First-principles data

compound; case; functional; remark; result
amorphous InGaZnO4; O atom (bonded to 1 In, 1 Ga and 1 Zn at 1.82 to 2.17 Å), defect-free, quenched sample 3; LAK on r2SCAN geometries; "such values missed their lab check; a learned potential made the glass"; ¹⁷O C_Q 4.22 MHz
non-crystalline In-Zn oxide of metal composition In:Zn = 1:3; "O atom (bonded to 3 In and 1 Zn; 3.90 Å from the defect) at interstitial H (charge +1; as a hydroxyl; nearest metals Zn at 2.5 Å, In at 2.6 Å, Zn at 2.6 Å, Zn at 2.6 Å and Zn at 2.6 Å)"; HSE06 on r2SCAN geometries; "such values missed their lab check; a learned potential made the glass; the sign means little, as η is near 1"; ¹⁷O C_Q -1.92 MHz
amorphous In-Ga-Zn oxide (In:Ga:Zn = 1:3:6); "O atom (of a hydroxyl; neighbours Ga at 1.98 Å (which has 4 O), Zn at 2.07 Å (5 O), Zn at 2.10 Å (4 O); H at 0.975 Å; 0.97 Å from the defect) at interstitial H (charge -1; as a hydroxyl; nearest metals Ga at 2.4 Å, Zn at 2.5 Å, Zn at 2.6 Å, Zn at 2.7 Å and Ga at 2.9 Å)"; LAK on r2SCAN geometries; "such values missed their lab check; a learned potential made the glass; metals trap two of the electrons, and in HSE06 such forms are almost never as stable as charge +1; includes a lasting rearrangement of the glass"; "¹⁷O C_Q -5.96 MHz; asymmetry ηQ of the quadrupole coupling tensor 0.06"
a-Ga2O3; "O atom (bonded to 3 Ga; 3.43 Å from the defect) at an O vacancy holding two H (charge +2; as one H on metal and a hydroxyl; the missing O was bonded to 3 Ga; nearest metals Ga at 1.8 Å, Ga at 1.9 Å, Ga at 2.2 Å, Ga at 2.8 Å and Ga at 2.9 Å)"; DFT (r2SCAN); "such values missed their lab check; a learned potential made the glass"; "¹⁷O C_Q 5.09 MHz; asymmetry ηQ of the quadrupole coupling tensor 0.50"
amorphous In-Ga-Zn-O (In:Ga:Zn = 2:2:1); "O atom (bonded to 1 In and 2 Ga; 3.94 Å from the defect) at interstitial H (charge -1; as a hydroxyl; nearest metals Ga at 2.3 Å, In at 2.4 Å, In at 2.4 Å, Zn at 2.5 Å and Ga at 2.5 Å)"; DFT (r2SCAN); "such values missed their lab check; a learned potential made the glass; it may ionize in a larger cell; metals trap two of the electrons, and in HSE06 such forms are almost never as stable as charge +1"; "¹⁷O C_Q 5.70 MHz; asymmetry ηQ of the quadrupole coupling tensor 0.16"
amorphous In-Ga-Zn-O (In:Ga:Zn = 3:1:2); O atom (bonded to 1 In and 2 Ga at 1.89 to 2.13 Å), melt-quench model no. 2, without defects; HSE06 on r2SCAN geometries; "such values missed their lab check; a learned potential made the glass"; ¹⁷O C_Q 4.41 MHz
amorphous Ga-Zn oxide (Ga:Zn = 1:1); "O atom (bonded to 2 Ga and 1 Zn; 2.87 Å from the defect) at an O vacancy holding one H (charge -1; as H on metal; the missing O was bonded to 2 Ga and 2 Zn; nearest metals Zn at 1.9 Å, Ga at 2.1 Å, Ga at 2.1 Å, Zn at 2.2 Å and Zn at 3.2 Å)"; LAK on r2SCAN geometries; "such values missed their lab check; a learned potential made the glass; metals trap two of the electrons, and in HSE06 such forms are almost never as stable as charge +1"; ¹⁷O C_Q 5.59 MHz
amorphous In-Ga-Zn-O (In:Ga:Zn = 2:1:1); "O atom (bonded to 2 In, 1 Ga and 1 Zn; 3.20 Å from the defect) at an O vacancy holding two H (charge +2; as one H on metal and a hydroxyl; the missing O was bonded to 1 In, 1 Ga and 2 Zn; nearest metals In at 1.8 Å, Zn at 2.0 Å, Zn at 2.2 Å, Ga at 2.4 Å and Zn at 3.6 Å)"; DFT (r2SCAN); "such values missed their lab check; a learned potential made the glass; the sign means little, as η is near 1"; "¹⁷O C_Q -1.26 MHz; asymmetry ηQ of the quadrupole coupling tensor 0.95"